First-principles data

Within GGA-PBEsol, a sheet of Nb3SnSe2S6 (+3% biaxial strain in its plane) is found to have an energy difference ΔE with respect to the unstrained lattice of 13.98 meV/atom and an average in-plane stress (tensile positive) of 2.122 N/m.
GaAl3P3As (R3m) (under uniaxial strain of +3% in the [0001] direction) was studied in GGA-PBEsol, where its mean transverse normal strain equals -0.587 %.